First-principles data

DFT-PBE gives La2ScAlO6 (I4/m) a net moment of 0.0 μB/atom.

rev-vdW-DF2 gives orthorhombic InOBr (Pmmn) a net moment of 0.0 μB/atom.

r2SCAN+U predicts that orthorhombic K3CoO4 (Pnma) has a net moment of 0.0 μB/atom.

DFT-r2SCAN predicts that tetragonal NaCl (P42/mnm) has a net moment of 0.0 μB/atom.